{"formula": "amorphous InGaZnO4 (cooled at 270 K/ps)", "case": "In atom (with a share of the trapped electrons; neighbours O at 2.16, 2.22, 2.23 and 2.34 Å; nearest metal Zn at 2.61 Å; 1.88 Å from the defect) at an O vacancy holding one H (charge -1; as H on metal; the missing O was bonded to 2 In and 1 Ga; nearest metals Zn at 1.5 Å, In at 1.9 Å, Zn at 2.1 Å, Zn at 2.6 Å and Ga at 3.0 Å)", "xc": "r2SCAN meta-GGA", "remark": "a learned potential made the glass; metals trap two of the electrons, and in HSE06 such forms are almost never as stable as charge +1; includes a lasting rearrangement of the glass", "gain of s electrons in the atom's sphere (relative to the same atom without the defect)": 0.13}